DFT results

HgAg4 intermetallic in Immm, no. 71 was studied in optB86b-vdW, where its theoretical band gap equals 0.00 eV.
C6 Ge1 Pb6 Sn1 in R3m, no. 160 was studied in MACE-MPA-0 (machine-learned potential), where its formation energy equals 1.19 eV/atom.
Within r2SCAN, Sc5AgS8 in F-43m is found to have an electron effective mass of 0.66 m_e.
Ga1 Hf4 In1 Pt4 Sb2 in I-4, no. 82 was studied in HSE06, where its formation energy equals -1.15 eV/atom.
Within r2SCAN, Ti2CrSi6 in C222 is found to have a theoretical band gap of 0.00 eV.
As2 Ga7 P5 in I-4m2, no. 119 was studied in GFN1-xTB (tight binding), where its volume equals 22.9 Å³/atom.
Within r2SCAN, Ba2 Br1 Ga1 O3 in P4/nmm, no. 129 is found to have an electron effective mass of 0.37 m_e.
S1 Se1 W1 in P3m1, no. 156 ((0001) biaxial strain, ε = +0.75%) was studied in HSE06+D3, where its volume equals 19.3 Å³/atom.
Within r²SCAN+D3(BJ), the rubidium cadmium titanium oxide Rb2CdTiO4 in I-4, no. 82 is found to have a volume of 18.2 Å³/atom.
the strontium nitride SrN6 in P21/m, no. 11 (+0.5% strain applied along the [100] axis) was studied in PBEsol, where its volume equals 14.0 Å³/atom.
Within SG4, the cadmium mercury zinc telluride Cd4HgZnTe6 in P3m1, no. 156 is found to have a volume of 33.2 Å³/atom.
Mn3CoFe6Ni6 in I4mm was studied in HSE06, where its density of states within about 0.4 eV of the Fermi level equals 0.281 states/eV per atom, its spin polarisation near the Fermi level equals -35.08 % and its largest spin moment on one atom equals 3.790 μB.
the magnesium aluminum oxide Mg2Al2O5 in P63/mmc, no. 194 was studied in MACE-MPA-0 (machine-learned potential), where its bulk modulus equals 167 GPa.
boron antimonide in P42/mnm, no. 136 was studied in PBEsol, where its hole mass (harmonic mean over directions) equals 0.285 m_e.
Ta2W9Mo intermetallic in P-3m1, no. 164 (biaxially strained by +1.6% in the (11-20) plane, cell otherwise fixed) was studied in PET-OMAD-S (machine-learned potential), where its energy relative to the unstrained cell equals 15.17 meV/atom and its mean in-plane stress, positive in tension equals 9.177 GPa.
Within HSE12, NbPdSi in Pnma (-1% biaxial strain in the (001) plane) is found to have a density of states within about 0.4 eV of the Fermi level of 0.382 states/eV per atom, an energy relative to the unstrained cell of 2.831 meV/atom and a mean in-plane stress, positive in tension of -3.129 GPa.
Within r2SCAN, MnCo2Pb in Fm-3m (+0.75% uniaxial strain along [001]) is found to have a density of states within about 0.2 eV of the Fermi level of 0.664 states/eV per atom, a mean Fermi velocity of 3.892 10⁵ m/s, a spin polarisation near the Fermi level of -26.78 %, a largest spin moment on one atom of 3.595 μB, an energy relative to the unstrained cell of 0.291 meV/atom and a uniaxial stress, positive in tension of 0.874 GPa.
Within LDA, NbMnIn in P63/mmc is found to have a lowest optical phonon at the zone centre (negative if imaginary) of 19.17 cm⁻¹.
Within GLLB-SC, the vanadium molybdenum oxide V2MoO8 in Cmm2, no. 35 (+1.5% strain applied along the [100] axis) is found to have an electron effective mass of 1.04 m_e.
Within PET-OMat-S (machine-learned potential), Y2Pt4InGa intermetallic in P-3m1, no. 164 is found to have a lowest optical phonon at the zone centre (negative if imaginary) of 54.97 cm⁻¹.
Ga8 S3 Se5 in P3m1, no. 156 (external pressure of 1 GPa) was studied in r²SCAN+D3(BJ), where its theoretical smallest direct gap equals 1.538 eV.
Within PBEsol, Au2SnBi intermetallic in Pmma, no. 51 is found to have a volume of 23.9 Å³/atom.
Within PBEsol, the gallium aluminum arsenide Ga3Al2As5 in I-4m2, no. 119 is found to have a volume of 22.8 Å³/atom.
VFe4AlSi2 in R3m (R3m order with 25% unlike pairs) was studied in PBEsol, where its density of states within about 0.4 eV of the Fermi level equals 0.493 states/eV per atom and its energy relative to the R-3m order with 100% unlike pairs equals 76.19 meV/atom.
Within HSE06, Cd2 Hg2 S2 Se1 Te1 in Cm, no. 8 (chemically ordered, Cm) is found to have a theoretical band gap of 0.16 eV.
Within r2SCAN, Fe2CoNiB4 in Amm2 (+0.5% biaxial strain in the (010) plane) is found to have a density of states within about 0.2 eV of the Fermi level of 0.353 states/eV per atom, a spin polarisation near the Fermi level of 29.41 % and a largest spin moment on one atom of 1.275 μB.
Cs2YScSe4 in P-3m1 (on the lattice of Cs2YScS4) was studied in DD-PBE0, where its theoretical band gap equals 2.27 eV.
Within r2SCAN, the aluminum indium sulfide AlIn3S4 in C2/m, no. 12 (0% unlike-species pairs, Cm ordering) (remark: doubtful: it includes the strain energy of another functional's geometry) is found to have a formation energy of -0.75 eV/atom.
Within r2SCAN, magnesium aluminate in R3m, no. 160 (-3.6% strain applied along the [11-20] axis) is found to have an energy relative to the unstrained cell of 11.94 meV/atom and a uniaxial stress, positive in tension of -11.49 GPa.
Within r2SCAN, B4BiAsSb2 in Amm2 is found to have a volume of 17.6 Å³/atom.
Within PBE0@PBE, a sheet of Sb2Te3 is found to have a theoretical band gap of 1.66 eV.
TiTa2NiAl8 intermetallic in Fmmm, no. 69 (80% unlike-species pairs, Fmmm ordering) was studied in GAM, where its density of states within about 0.4 eV of the Fermi level equals 0.504 states/eV per atom.